We ran r2SCAN+U on tetragonal copper(I) ferrite (space group #122) and found that its density is 5.36 g/cm³ and its energy above competing phases is 135 meV/atom. When CuFeO2 (delafossite, R-3m) is measured, the density is 5.503 g/cm³ (calculated from lattice constants, X-ray cell).
When monoclinic Al2GeSe4 (space group #5) is calculated with r2SCAN+rVV10, the density is 4.10 g/cm³, the energy above competing phases is 79 meV/atom and the cohesive energy is 3.90 eV/atom.
We ran r2SCAN+U on trigonal Mn2HfO6 (space group #162) and found that its density is 6.91 g/cm³ and its energy above competing phases is -7 meV/atom.
We ran DFT-r2SCAN on orthorhombic TaNb2VIr4Ge4 (space group #25) and found that its density is 11.70 g/cm³, its energy above competing phases is 8 meV/atom and its cohesive energy is 6.46 eV/atom.
We ran r2SCAN+rVV10 on rhombohedral Ge2Sb2Te3 (space group #166) and found that its density is 6.47 g/cm³, its energy above competing phases is 89 meV/atom, its cohesive energy is 3.01 eV/atom and its states at Fermi level is 0.62 per eV per atom.
We ran DFT-r2SCAN on orthorhombic CrFeB4 (space group #59) and found that its density is 5.37 g/cm³, its energy above competing phases is 133 meV/atom, its cohesive energy is 5.64 eV/atom and its states at Fermi level is 0.26 per eV per atom.
We ran r2SCAN+rVV10 on rhombohedral SnReO3 (space group #148) and found that its density is 8.18 g/cm³, its energy above competing phases is 187 meV/atom and its cohesive energy is 5.49 eV/atom.
When Mg2MnNb2O8 (space group C2/c) is calculated with r2SCAN+U, the density is 4.68 g/cm³ and the energy above competing phases is 4 meV/atom.
When orthorhombic YTaRu3OsSn2 (space group #25) is calculated with DFT-r2SCAN, the density is 12.33 g/cm³, the energy above competing phases is 62 meV/atom and the cohesive energy is 6.09 eV/atom.
We ran r2SCAN+rVV10 on orthorhombic Ba4PbBi5 (space group #47) and found that its density is 7.77 g/cm³, its energy above competing phases is 3 meV/atom, its cohesive energy is 3.40 eV/atom and its states at Fermi level is 0.35 per eV per atom.
We ran r2SCAN+U on tetragonal Na2CuOsO6 (space group #87) and found that its density is 5.88 g/cm³.
We ran OFR2 on cubic VMn2Fe (space group #225) and found that its density is 7.97 g/cm³ and its states at Fermi level is 1.17 per eV per atom.
We ran DFT-r2SCAN on rhombohedral Cu6Be7 (space group #166) and found that its density is 6.06 g/cm³, its cohesive energy is 3.96 eV/atom and its states at Fermi level is 0.18 per eV per atom.
We ran DFT-r2SCAN on rhombohedral Ta3C2 (space group #167) and found that its density is 14.73 g/cm³, its energy above competing phases is 61 meV/atom, its cohesive energy is 8.42 eV/atom and its states at Fermi level is 0.50 per eV per atom.
When orthorhombic K3SrO (space group #63) is calculated with DFT-r2SCAN, the density is 1.38 g/cm³ and the cohesive energy is 2.54 eV/atom.
We ran DFT-r2SCAN on Na2YScSeS3 (space group R3m) and found that its density is 3.34 g/cm³, its energy above competing phases is 15 meV/atom and its cohesive energy is 4.74 eV/atom.
We ran DFT-PBEsol on cubic Hf4Ru7As6 (space group #229) and found that its density is 11.87 g/cm³, its energy above competing phases is -18 meV/atom and its states at Fermi level is 0.48 per eV per atom.
When rhombohedral Tl2CaSe2 (space group #166) is calculated with r2SCAN+rVV10, the density is 6.78 g/cm³, the energy above competing phases is 17 meV/atom and the cohesive energy is 3.63 eV/atom.
When monoclinic SrAlNbO5 (space group #15) is calculated with DFT-r2SCAN, the density is 4.49 g/cm³, the energy above competing phases is 21 meV/atom and the cohesive energy is 6.47 eV/atom.
When rhombohedral HfTa2N2 (space group #166) is calculated with DFT-r2SCAN, the density is 14.92 g/cm³, the energy above competing phases is 100 meV/atom, the cohesive energy is 7.66 eV/atom and the states at Fermi level is 0.37 per eV per atom.
When orthorhombic TiV3Mn6Fe8Si6 (space group #47) is calculated with DFT-r2SCAN, the density is 7.27 g/cm³, the energy above competing phases is 35 meV/atom, the cohesive energy is 4.66 eV/atom and the states at Fermi level is 0.22 per eV per atom.
We ran r2SCAN+rVV10 on monoclinic ZrO2 (space group P21/c) and found that its density is 5.84 g/cm³ and its cohesive energy is 7.69 eV/atom. Experimentally, it has a density of 5.82 g/cm³ (baddeleyite, measured specific gravity, natural mineral) and a cohesive energy of 7.562 eV per atom (monoclinic, 0 K).
We ran DFT-r2SCAN on orthorhombic Ca2Mg(CO3)3 (space group #62) and found that its density is 2.66 g/cm³ and its cohesive energy is 5.93 eV/atom.
We ran DFT-r2SCAN on tetragonal MgBeSe2 (space group #122) and found that its density is 3.72 g/cm³, its energy above competing phases is 44 meV/atom and its cohesive energy is 3.80 eV/atom.